compound & space group & functional & α$_s$ (opaque sample) [%] & visible light transmittance of a 10 nm film [%] & energy width ΔE of the hyperbolic window [eV] & average interband ε₂ between 800 and 2500 nm \\
\hline
Cu1 Nb1 S3 & Cmcm & DFT-r2SCAN & 58 & 28 & 0.00 & 6.8 \\
CsCd4As3 & R-3m & r2SCAN+rVV10 & 63 & 48 & 0.00 & 3.5 \\